Calculated properties

Ga4SbAs3 in #215; r2SCAN+rVV10; average volume per atom: 23.9 Å^3/atom
Sr2GaAl in Amm2; r2SCAN+rVV10; average volume per atom: 32.1 Å^3/atom